compound; space group; system; functional; surface formation energy [J/m²]; expt.
bcc tantalum(110) surface; -; 4.7 Å slab; GGA-PBE; 2.37; Ta (bcc, Im-3m): mean surface energy = 2.9 J/m² (best value, extrapolated to 0 K)
AlFe₆AsN₂(100) surface; I4̄2m, #121; 10.4 Å slab; PET-OMat-S (machine-learned potential); 1.60; -